PET-OMAD-S (machine-learned potential) predicts that Cu2ZnO4 (I4_1/a) has a volume per atom of 10.2 Å³ per atom.

rigid-ion Morse (force field) gives ordered Mg0.75Zn0.25O (Pm-3m) (-0.5% uniaxial strain along [110]) a volume per atom of 9.4 Å³ per atom.